[ωB97M-V/C-PCM//B3LYP-D4 with no outer waters] ligand exchange reaction [In(H₂O)₆]³⁺ + CN⁻ → [In(CN)(H₂O)₅]²⁺ + H₂O in water, ligand, in any protonation state: cyanide (remark: the same calculation in ωB97M-V/SMD missed its lab check): log10 of the binding constant at 25 °C = 18.5
[CCSD(T)//ωB97X-D3(BJ)] gas-phase ligand exchange between MoHF₅ and AlH₃ to form MoH₂F₄ and AlH₂F (remark: not checked against measurements; a species has a lower, rearranged form): reaction enthalpy at 298 K = -147.6 kJ/mol
[r2SCAN meta-GGA] amorphous In-Zn-O with In:Zn = 1:3, In atom (bonded to 5 O; 3.46 Å from the defect) at interstitial H (charge -1; as H on metal; nearest metals Zn at 1.7 Å, Zn at 1.8 Å, Zn at 2.4 Å, Zn at 3.0 Å and Zn at 3.3 Å) (remark: such values missed their lab check, which had only other elements; a learned potential made the glass; it may ionize in a larger cell; usually not the lowest form at this charge): quadrupole coupling C_Q of ¹¹⁵In = 149 MHz, field-gradient asymmetry η = 0.80
[DD-RSH-CAM] rhombohedral Bi2Se3 in R-3m, interstitial Ta (remark: a lower state may be missing; an unsure finite-size correction; a charge may not be stable; this method missed its lab check on levels): zero phonon line (hole capture at charge +4) = 0.38 eV, relaxation energy (hole capture at charge +4) = 0.24 eV
[r2SCAN meta-GGA] MgZnO₂ in space group Pmc2₁ doped to 2.6×10²¹ cm⁻³ with Al on the Mg sublattice (12.5% of sites), ordered alloy, periodically repeated neutral dopants, lattice constants fixed at the undoped r2SCAN values, no SOC (remark: not checked against measurements): band velocity relative to the undoped band's (corrected for the array's band folding, at the Fermi surface) = 1, spectral weight kept by the unfolded band (at the Fermi surface) = 98 %, share of the band on Al (at the Fermi surface) = 1.6 %, share of the band on the replaced atom before doping (at the Fermi surface) = 1.0 %
[HSE06-D3(BJ)//r²SCAN+rVV10] low-cristobalite SiO₂(101) with 4.9 single silanol groups per square nanometre, reaction O-Sc(C5H5)2* + O3 → O-Sc(C5H5)(C5H5O3)* (oxidant's insertion; following O-H* + ScCp3 → O-Sc(C5H5)2* + CpH; the grafted Sc is bonded to one O and one OH of the surface), 1.63 nm² slab cell (remark: not checked against measurements; its electronic state is in doubt): adsorption energy before reaction (negative if bound) = -0.29 eV
[HSE06 on r²SCAN geometries] amorphous Ga-Zn oxide (Ga:Zn = 5:1), Ga atom (bonded to 4 O; 2.89 Å from the defect) at an O vacancy (charge +2; the missing O was bonded to 3 Ga; nearest metals Ga at 1.7 Å, Ga at 2.4 Å, Ga at 2.7 Å, Ga at 2.9 Å and Ga at 3.2 Å) (remark: such values missed their lab check; a learned potential made the glass): quadrupole coupling C_Q of ⁷¹Ga = 28.9 MHz
[binary-encounter-Bethe (BEB) theory on G0W0 levels//ωB97X-D3(BJ)] gaseous Nb(iPr)Cl4, name: tetrachloro(isopropyl)niobium (remark: not checked against measurements): peak total electron-impact ionization cross section = 27.3 Å², electron energy at the peak of the ionization cross section = 70 eV
[PBEsol ΔSCF on r²SCAN+rVV10 geometries] bare GaAs(110), surface Ga atom (bonded to 3 As, and to C of the adsorbate; 0.3 Å below the adsorbate-free surface's top heavy atom) beside intact adsorbed Pt(MeCp)Me3, coverage 0.74 per nm² (remark: its lab check passed, but had no case like this; partly dissociated, with a bond stretched by over 18%): core-level Ga 2p3/2 binding-energy shift (relative to the substrate's own line) = -0.24 eV
[BEEF-vdW + harmonic transition-state theory on rescaled rev-vdW-DF2 geometries and vibrations] outward hopping of N atoms at the stepped (101̄5) facet of Ru, 10 N adatoms per cell (9.9 nm⁻²), the most weakly bound one resurfacing from its preferred site at most 2.15 Å deep to its preferred surface site while the rest remain adsorbed (remark: not checked against measurements; rough, as the saddle is mainly a motion of other atoms; the saddle leads to a state with another adatom moved): log10 of the rate constant in s⁻¹ (200 °C) = -1.6, log10 of the rate constant in s⁻¹ (300 °C) = 1.0, log10 of the rate constant in s⁻¹ (400 °C) = 2.8
[r²SCAN on HSE06 geometries] monoclinic HfO₂ in P2₁/c, monoclinic, copper-tin pair (Cuᵢ–Sn_Hf), charge 0, spin 1/2, about C1 symmetry, nucleus: Cu with 3 O at 1.97 to 2.03 Å, 1 Sn at 2.45 Å and 2 Hf at 2.75 Å, part of the defect, 2.45 Å from the atom with the most spin (remark: this charge is never the stable one): net spin on the atom (in its Voronoi cell) = 0.102 electrons
[r2SCAN meta-GGA] amorphous 1:4:1 indium-gallium-zinc oxide, 48 Ga atoms, defect-free quenched configuration #6 (remark: such values missed their lab check; a learned potential made the glass): mean size of the quadrupole coupling C_Q of ⁷¹Ga (over all) = 16.1 MHz, mean size of the quadrupole coupling C_Q of ⁷¹Ga (over the 36 bonded to 4 O) = 16.4 MHz, mean size of the quadrupole coupling C_Q of ⁷¹Ga (over the 11 bonded to 5 O) = 15.1 MHz
[transition-state theory with Eckart tunneling on ωB97M-V//ωB97X-D3(BJ)] reaction of Rh(hfac)(CO)₂ with AlCl₃ in the gas phase to give RhCl(CO)₂ and Al(hfac)Cl₂, hfac: hexafluoroacetylacetonate (remark: not checked against measurements; in ωB97M-V at 300 °C it's limited by collisions, so only an upper bound; overstated, as the saddle lies below the reactants; the pair may be trapped as a complex): log10 of the rate constant in cm³ molecule⁻¹ s⁻¹ (100 °C, high-pressure limit) = -9.7, log10 of the rate constant in cm³ molecule⁻¹ s⁻¹ (200 °C, high-pressure limit) = -9.6, log10 of the rate constant in cm³ molecule⁻¹ s⁻¹ (300 °C, high-pressure limit) = -9.6, log10 of the rate constant in cm³ molecule⁻¹ s⁻¹ (400 °C, high-pressure limit) = -10.0
[HSE06 on r²SCAN geometries] amorphous 4:2:3 indium-gallium-zinc oxide, In atom (bonded to 5 O and 1 H; to 5 O without the defect; 2.05 Å from the defect) at an O vacancy with one H 3.5 Å away (charge -1; as H on metal; the missing O was bonded to 3 In and 1 Zn; the metals nearest to the vacant site are In at 1.9 Å, In at 2.2 Å, In at 2.2 Å, In at 2.4 Å and Zn at 2.9 Å) (remark: such values missed their lab check, which had only other elements; a learned potential made the glass; it may ionize in a larger cell; metals trap two of the electrons, and in HSE06 such forms are almost never as stable as charge +1): quadrupole coupling C_Q of ¹¹⁵In = 281 MHz
[r²SCAN-D4//ωB97X-D3(BJ)] gas-phase formation of Zr(SiCl₃)F₃ and SiCl₃F from ZrF₄ and Si₂Cl₆ by silylation (remark: not checked against measurements; an atom bridges the metal and another atom in the product): reaction enthalpy at 298 K = 74.3 kJ/mol
[RPBE//rev-vdW-DF2] Al(N(CH₃)₂)F₂(ads) on NiAl(100) with outermost Al layer (remark: the same calculation in rev-vdW-DF2 missed its lab check on binding energies): harmonic free energy of adsorption at 10 Pa (200 °C) = -0.60 eV, harmonic free energy of adsorption at 10 Pa (300 °C) = -0.32 eV, harmonic free energy of adsorption at 10 Pa (400 °C) = -0.03 eV
[LAK ΔSCF on r²SCAN geometries] amorphous Ga₂O₃ (a-Ga₂O₃), O atom (neighbours Ga at 1.83 Å (which has 5 O), Ga at 1.89 Å (4 O), Ga at 1.94 Å (5 O); 3.16 Å from the defect) at an O vacancy holding one H (charge +1; as H on metal; the missing O was bonded to 3 Ga; nearest metals Ga at 1.7 Å, Ga at 2.1 Å, Ga at 2.3 Å, Ga at 3.3 Å and Ga at 3.3 Å) (remark: not checked against measurements; a learned potential made the glass; without the cell's charged background, about 0.2 eV higher per unit of positive charge): core-level O 1s binding-energy shift (relative to its element's mean in the defect-free film) = -0.29 eV
[HSE06 hybrid DFT] 4H-SiC in P6₃mc, hexagonal, osmium-for-silicon substitution (Os_Si), 4H polytype, charge -1, spin 1/2, on the hexagonal site of Si, about Cs symmetry, nucleus: Si with 4 C at 1.87 to 1.90 Å, 3.09 Å from the atom with the most spin: net spin on the atom (in its Voronoi cell) = 0.035 electrons, net s spin on the atom (in its PAW sphere) = 0.003 electrons, net p spin on the atom (in its PAW sphere) = 0.003 electrons, net d spin on the atom (in its PAW sphere) = 0.006 electrons
[ωB97M-V//ωB97X-D3(BJ)] reaction MoOF₄ + (CH₃)₃CNH₂ → MoO((CH₃)₃CNH)F₃ + HF in the gas phase: Eckart tunneling factor at the highest transition state (100 °C) = 1, Eckart tunneling factor at the highest transition state (200 °C) = 1, Eckart tunneling factor at the highest transition state (300 °C) = 1, Eckart tunneling factor at the highest transition state (400 °C) = 1
[ωB97M-V/SMD//B3LYP-D4 with no outer waters] aqueous conversion of [NbO(C2H3O2)(C2H4O2)(OH)2(H2O)] (distorted octahedral, singlet, ligand bound by 2 carboxyl O, protonated at carboxyl O) to [Nb(C2H3O2)2(OH)3] (pentagonal bipyramidal, singlet, ligand bound by 4 carboxyl O), balanced by liquid water; ligand, in any protonation state: acetate (remark: not checked against measurements): standard Gibbs energy change at 25 °C = 2.5 kJ/mol
[RPBE-D3(0) on r²SCAN+rVV10 geometries] h-BN monolayer (free-standing) with a divacancy, plus one N atom (remark: r2SCAN+rVV10 missed the one such barrier measured; bonds of the sheet break open; the top is no saddle, but the path's highest minimum; only between two bound sites, not for getting free; leaving the opening costs more; changing places with one of the sheet's atoms may be far easier; partly strain, at r2SCAN+rVV10's lattice constant): barrier to pass through the sheet from where it lands = 0.00 eV
[r2SCAN meta-GGA] amorphous In-Ga-Zn oxide (In:Ga:Zn = 3:2:1), O atom (bonded to 2 Ga and 1 Zn; 3.69 Å from the defect) at an O vacancy holding one H (charge -1; as H on metal; the missing O was bonded to 1 In, 1 Ga and 2 Zn; nearest metals Ga at 1.8 Å, Zn at 2.1 Å, In at 2.4 Å, Zn at 2.7 Å and Ga at 3.2 Å) (remark: not checked against measurements; a learned potential made the glass; it may ionize in a larger cell; metals trap two of the electrons, and in HSE06 such forms are almost never as stable as charge +1; without the cell's charged background, about 0.2 eV higher per unit of positive charge; with the core hole its sign may differ): initial-state O 1s binding-energy shift (relative to its element's mean in the defect-free film) = 0.16 eV, initial-state O 1s binding-energy shift (relative to the same atom without the defect) = 0.10 eV
[HSE06 hybrid DFT] hydrogen interstitial near the heterointerface of an amorphous Al₂O₃ film on amorphous Si₃N₄, 2.3 Å inside a-Si₃N₄ from interface 2, coordinated by 1 N (q = +1) or by 1 Al and 1 Si (q = -1) (remark: one site in one model; its depth differs with its charge; this method missed its lab check; includes rebonding): mass-weighted displacement ΔQ between the charge states (+1/-1) = 11.0 amu^½ Å
[PBE0-D3(BJ) on r²SCAN+rVV10 geometries] non-crystalline Al₃O₃N, reaction Al-O + HCl → Al-Cl + H-O of one molecule with one Al-O bond, cleavage of one typical 1.72 Å bond between the attacked Al (bonded to 3 O, 1 N) and O (bonded to 3 Al, at 109° and 144° to the cleaved bond) (remark: the same calculation in r2SCAN+rVV10 missed its lab check on reaction energies; a learned potential made the glass; other bonds change too; the search is unsure in glasses with a metal; the molecule falls apart with no barrier; the attacked bond doesn't fully break): reaction energy (from the free gas and the empty glass, negative if favourable) = 2.39 eV